compound & case & method & remark & result \\
\hline
(100)-cut slab of alpha-PbO₂-type GeO₂ (Pbcn) with 12 cationic layers and vacuum on both sides & 4.3 x 5.3 x 4.8 Å reference cell for hkl, uncovered surfaces & r2SCAN+rVV10 & not checked against measurements & mean cation–anion bond length in cation layer 1 (numbered from the surface, average of the two faces) 1.837 Å; mean cation–anion bond length in cation layer 2 (numbered from the surface, average of the two faces) 1.885 Å; mean cation–anion bond length in cation layer 3 (numbered from the surface, average of the two faces) 1.891 Å; mean cation–anion bond length in cation layer 4 (numbered from the surface, average of the two faces) 1.891 Å; mean cation–anion bond length in cation layer 5 (numbered from the surface, average of the two faces) 1.891 Å; mean cation–anion bond length in cation layer 6 (numbered from the surface, average of the two faces) 1.891 Å \\
slab model of the antipolar orthorhombic Pbca ZrO₂ (100) surface (free-standing, 6 cation layers) & indices based on a 10.1 × 5.3 × 5.1 Å unit cell, -3% in-plane biaxial strain, no adsorbates & r2SCAN+rVV10 & not checked against measurements; it may have no barrier to the lower form; only metastable & mean cation–anion bond length in cation layer 1 (numbered from the higher-vacuum-level side) 2.049 Å; mean cation–anion bond length in cation layer 2 (numbered from the higher-vacuum-level side) 2.094 Å; mean cation–anion bond length in cation layer 3 (numbered from the higher-vacuum-level side) 2.140 Å; mean cation–anion bond length in cation layer 4 (numbered from the higher-vacuum-level side) 2.130 Å; mean cation–anion bond length in cation layer 5 (numbered from the higher-vacuum-level side) 2.099 Å; mean cation–anion bond length in cation layer 6 (numbered from the higher-vacuum-level side) 2.065 Å \\
free-standing 6-cation-layer film of BCT-GaN (P42/mnm) with (100) faces & orientation referred to a 5.5 Å × 5.5 Å × 3.2 Å cell, 2×1 periodic cell, after adsorption of 4 H₂O per 35 Å² on each face & r2SCAN+rVV10 & not checked against measurements & mean cation–anion bond length in cation layer 1 (numbered from the surface, average of the two faces) 1.915 Å; mean cation–anion bond length in cation layer 2 (numbered from the surface, average of the two faces) 1.942 Å; mean cation–anion bond length in cation layer 3 (numbered from the surface, average of the two faces) 1.944 Å \\
unsupported 5-cation-layer slab model of the (111) surface of cubic fluorite CeO₂ (Fm-3m) & equilibrium in-plane lattice, per-area values based on the as-cut area, adsorbate-free & r2SCAN+rVV10 & not checked against measurements & mean cation–anion bond length in cation layer 1 (numbered from the surface, average of the two faces) 2.327 Å; mean cation–anion bond length in cation layer 2 (numbered from the surface, average of the two faces) 2.336 Å; mean cation–anion bond length in cation layer 3 (numbered from the surface, average of the two faces) 2.338 Å \\
slab model of the antipolar orthorhombic Pbca Hf₀.₅Zr₀.₅O₂ (100) surface (free-standing, 6 cation layers) & orientation referred to a 10.0 Å × 5.2 Å × 5.1 Å cell, cation planes alternately Hf and Zr, 1 surface O per 27 Å² on each face replaced with 2 Cl apiece & r2SCAN+rVV10 & not checked against measurements & mean cation–anion bond length in cation layer 1 (numbered from the surface, average of the two faces) 2.210 Å; mean cation–anion bond length in cation layer 2 (numbered from the surface, average of the two faces) 2.142 Å; mean cation–anion bond length in cation layer 3 (numbered from the surface, average of the two faces) 2.141 Å \\
t-HfO₂ (101) slab in vacuum (P42/nmc, 8 cation layers) & Miller indices referred to a 3.6 × 3.6 × 5.2 Å cell, 4 H₂O adsorbed per 45 Å² surface cell on each side & r2SCAN+rVV10 & not checked against measurements; it may have no barrier to the lower form; only metastable & mean cation–anion bond length in cation layer 1 (numbered from the surface, average of the two faces) 2.117 Å; mean cation–anion bond length in cation layer 2 (numbered from the surface, average of the two faces) 2.140 Å; mean cation–anion bond length in cation layer 3 (numbered from the surface, average of the two faces) 2.141 Å; mean cation–anion bond length in cation layer 4 (numbered from the surface, average of the two faces) 2.142 Å \\